Simulation summary

| crystal | case | functional | remark | net atoms-in-molecules (AIM) charge of the adsorbate [e] | work function change upon adsorption, ΔΦ [eV] | top harmonic vibrational frequency of the adsorbed species [cm^-1] |
|---|---|---|---|---|---|---|
| atomic oxygen adsorbed on ruthenium (10-15) with oxygen preadsorbed at 5.9 atoms/nm² | supercell area of 1.69 nm² | rev-vdW-DF2 | the search may have missed a lower arrangement of the layer | -0.80 | 0.06 | 513 |
| MoCl5 on H-precovered Mo(110) (10.7 H/nm²) | supercell area of 1.12 nm² | rev-vdW-DF2 | the layer rearranges into a higher form than its reference, and a lower one may exist; an adsorbed state may be short-lived; it may split as it lands; a ligand has nearly left the adsorbed molecule | -1.63 | 0.61 | 353 |